Q: What does DD-RSH-CAM give for Pd_B in Al₇BN₈ in Cm, no. 8 (alloy with ordered site occupancies)?
A: The emission FWHM at room temperature for hole capture in charge state -2 is 0.57 eV.